Computed values

With MACE-MPA-0 (machine-learned potential), we obtain for Cu2MnSiS3Se (space group Cm, monoclinic) (remark: without LO-TO splitting) an ω_max(Γ) of 435 cm⁻¹.